First-principles data

According to r2SCAN, a RuSc gate electrode on amorphous Al<sub>2</sub>O<sub>3</sub> (remark: a learned potential made the glass) has a Φ<sub>m</sub> of the separated electrode of 2.949 eV and an unrelaxed work of separation of 3.282 J/m2.